Calculated properties

## amorphous In-Zn oxide (In:Zn = 1:1), In atom (bonded to 5 O; 3.20 Å from the defect) at an O vacancy holding one H (charge -1; as H on metal; the missing O was bonded to 2 In and 1 Zn; nearest metals In at 1.6 Å, In at 1.8 Å, Zn at 2.3 Å, In at 3.2 Å and In at 3.3 Å)
LAK on r2SCAN geometries results
remark: such values missed their lab check, which had only other elements; a learned potential made the glass; the structure isn't a minimum in HSE06; it may ionize in a larger cell; metals trap two of the electrons, and in HSE06 such forms are almost never as stable as charge +1
¹¹⁵In C_Q: 293 MHz

## a-InGaZnO (In:Ga:Zn = 3:1:2), In atom (bonded to 6 O; 3.16 Å from the defect) at interstitial H (charge -1; as H on metal; nearest metals In at 1.8 Å, In at 2.1 Å, Zn at 2.6 Å, Ga at 3.1 Å and In at 3.2 Å)
r²SCAN results
remark: such values missed their lab check, which had only other elements; a learned potential made the glass; usually not the lowest form at this charge
¹¹⁵In C_Q: 133 MHz
asymmetry η$_{Q}$ of the quadrupole coupling tensor: 0.79

## a-InGaZnO (In:Ga:Zn = 5:1:6), In atom (neighbours O at 2.05, 2.13, 2.14, 2.18 and 2.19 Å; nearest metal Ga at 3.05 Å; 3.72 Å from the defect) at interstitial H (charge +1; as a hydroxyl; nearest metals Zn at 2.4 Å, Zn at 2.4 Å, In at 2.5 Å, Zn at 2.8 Å and In at 2.9 Å)
HSE06 on r2SCAN geometries results
remark: such values missed their lab check, which had only other elements; a learned potential made the glass
¹¹⁵In C_Q: -134 MHz
asymmetry η$_{Q}$ of the quadrupole coupling tensor: 0.42

## a-InGaZnO (In:Ga:Zn = 4:1:1), In atom (bonded to 5 O; 3.08 Å from the defect) at an O vacancy (charge +2; the missing O was bonded to 3 In and 1 Ga; nearest metals In at 2.2 Å, In at 2.3 Å, In at 2.4 Å, Ga at 2.4 Å and In at 3.1 Å)
r²SCAN results
remark: such values missed their lab check, which had only other elements; a learned potential made the glass; the sign means little, as η is near 1
¹¹⁵In C_Q: 115 MHz
asymmetry η$_{Q}$ of the quadrupole coupling tensor: 1